## SrAg2P4 (I4/mmm)
r²SCAN results
average DOS within approximately ±0.2 eV of the Fermi level: 0.340 states/eV per atom

## Ba₂CoAuN (P4/mmm), P = 4.5 GPa
r²SCAN results
average DOS within approximately ±0.2 eV of the Fermi level: 0.415 states/eV per atom

## CaZr₂Pt₂ (I4/mmm)
LDA (VWN) results
average DOS within approximately ±0.2 eV of the Fermi level: 0.531 states/eV per atom

## Ti6ZnTe2 (P-62m)
PBEsol results
remark: doubtful: the average over energy may be far from the value at the Fermi level itself, and can even change the other way
average DOS within approximately ±0.2 eV of the Fermi level: 0.847 states/eV per atom

## Al₃Ge (Fm3̄m)
PBEsol results
remark: doubtful: the k-mesh, or the interpolation on it, may be too coarse
average DOS within approximately ±0.2 eV of the Fermi level: 0.379 states/eV per atom
average Fermi velocity: 12.51 10⁵ m/s

## HfTaIn₄ (P4/mmm), ε_biax = -1% in the (001) plane
WC+SOC results
average DOS within approximately ±0.2 eV of the Fermi level: 0.435 states/eV per atom

## Zr₂Nb₂CN₃ (P4mm)
r²SCAN results
average DOS within approximately ±0.2 eV of the Fermi level: 0.337 states/eV per atom

## V₅Ge (Cmmm), P = 5 GPa
LDA results
average DOS within approximately ±0.2 eV of the Fermi level: 0.883 states/eV per atom

## SrCuNiP₂ (I4̄m2)
optB88-vdW results
average DOS within approximately ±0.2 eV of the Fermi level: 0.318 states/eV per atom

## AgCu₅ (P4/mmm), +1.5% uniaxial deformation along [110], cell otherwise fixed
PBEsol results
average DOS within approximately ±0.2 eV of the Fermi level: 0.304 states/eV per atom
energy difference ΔE with respect to the unstrained lattice: 1.835 meV per atom
uniaxial tensile stress (negative in compression): 3.119 GPa

## Mo2O3 (R-3c), +1% uniaxial strain along [11-20]
r²SCAN results
average DOS within approximately ±0.2 eV of the Fermi level: 0.142 states/eV per atom

## SnGe₂C (R3m), P = 6 GPa
PBEsol results
average DOS within approximately ±0.2 eV of the Fermi level: 0.084 states/eV per atom

## TaO (P4/nmm), -1.2% uniaxial strain along [001]
rSCAN results
average DOS within approximately ±0.2 eV of the Fermi level: 0.614 states/eV per atom
average Fermi velocity: 4.144 10⁵ m/s

## ScBiS2 (C2/c), -2.4% uniaxial strain along [010]
rMS-RPBEl results
average DOS within approximately ±0.2 eV of the Fermi level: 0.119 states/eV per atom

## MnAu₂ (I4/mmm)
r²SCAN results
average DOS within approximately ±0.2 eV of the Fermi level: 0.320 states/eV per atom
average Fermi velocity: 8.679 10⁵ m/s
spin polarisation near the Fermi level: -13.37 %
maximum spin magnetic moment on a single atom: 4.223 Bohr magnetons
experiment: ordered moment 3 μB (CaC2 type, for Mn)

## IrRh3 (P-6m2)
rSCAN results
average DOS within approximately ±0.2 eV of the Fermi level: 1.489 states/eV per atom
average Fermi velocity: 4.109 10⁵ m/s

## LaPd4Cu (Cmmm)
HSE06 results
average DOS within approximately ±0.2 eV of the Fermi level: 0.197 states/eV per atom

## L12 NiPt₃
r²SCAN results
remark: doubtful
average DOS within approximately ±0.2 eV of the Fermi level: 1.327 states/eV per atom
average Fermi velocity: 3.227 10⁵ m/s
spin polarisation near the Fermi level: -47.57 %

## ScV3N4 (Cmmm)
PBEsol results
average DOS within approximately ±0.2 eV of the Fermi level: 0.634 states/eV per atom
G_VRH: 186.4 GPa
Hill-averaged Young's modulus: 465.0 GPa
Poisson's ratio νH in the Hill approximation: 0.247
longitudinal sound velocity vl (polycrystalline): 9.726 km s⁻¹
speed of sound (shear waves, polycrystal): 5.637 km s⁻¹

## MgAu₆In (P6̄m2)
PBEsol results
remark: doubtful
average DOS within approximately ±0.2 eV of the Fermi level: 0.287 states/eV per atom

## ZrVSn (P4/nmm), lattice fixed to that of ZrTiSn
SCAN results
average DOS within approximately ±0.2 eV of the Fermi level: 0.603 states/eV per atom

## TiPd₂In (P4/mmm)
HISS results
average DOS within approximately ±0.2 eV of the Fermi level: 0.309 states/eV per atom
average Fermi velocity: 5.450 10⁵ m/s

## Sr₃ZnGa₃Si₂ (P6̄2m)
rev-vdW-DF2 results
average DOS within approximately ±0.2 eV of the Fermi level: 0.335 states/eV per atom

## Ca₂PtAuP₂ (P6̄m2), +4.5% (001) biaxial strain, out-of-plane dimension fixed
optPBE-vdW results
average DOS within approximately ±0.2 eV of the Fermi level: 0.344 states/eV per atom
energy difference ΔE with respect to the unstrained lattice: 38.00 meV per atom
average of the two in-plane principal stresses (tension taken as positive): 5.943 GPa